First-principles data

trigonal C2NNb6 [P312, No. 149] was studied in DFT (LDA) (remark: doubtful: it includes the strain energy of another functional's geometry), where its formation energy referenced to the P-31m phases of Nb2N and Nb2C equals -12.43 meV per atom.